First-principles data

When BaMgRhZn2 [P4/mmm] is calculated with r²SCAN, the plasma frequency ω_p is 4.24 eV, the rms electron group velocity at E_F is 5.32 ×10⁵ m/s, the ρ_0 × λ is 16.7 ×10⁻¹⁶ Ω m², the lowest plasma frequency ω_p is 4.21 eV, the ω_p,max is 4.31 eV and the electrical resistivity times electron mean free path (ρ·λ) for transport along the best axis is 15.6 ×10⁻¹⁶ Ω m².
When MnFe4 [Fmmm] is calculated with r²SCAN, the electron occupation of the 3d subshell per manganese atom is 5.8, the E_F-referenced center of mass of the occupied Mn 3d partial DOS is -2.45 eV, the electron occupation of the 3d subshell per iron atom is 6.8 and the E_F-referenced center of mass of the occupied Fe 3d partial DOS is -2.45 eV.